Hg₃Cd₃S₄Se₂ (space group P3m1)
functional: Stillinger-Weber (force field)
elastic stiffness coefficient c44: 26.05 GPa
Poisson's ratio (Hill): 0.288
polycrystalline longitudinal sound velocity: 3.880 km/s
polycrystalline transverse sound velocity: 2.116 km/s
elastic Debye temperature θD: 237.4 K

FeCuBaYO₅ (space group P4mm), +1% uniaxial strain along [001]
functional: PBEsol
remark: not the ground state
net magnetic moment μ: 0.49 Bohr magnetons per atom

IrCsSe₂ (space group R3m)
functional: PBEsol
remark: doubtful
static relative permittivity: 12.8

WVNb (space group P4/nmm)
functional: PBEsol
bulk modulus K: 224 GPa